Calculated properties

crystal, space group, theory, calculated energy gap [eV]
orthorhombic Ba2CuP2, Cmc21, DFT-HSE06, 0.00